DFT results

At the PBEsol level, PbPd7 (Fm-3m) (at 2 GPa) shows a volume of 15 Å³ per atom.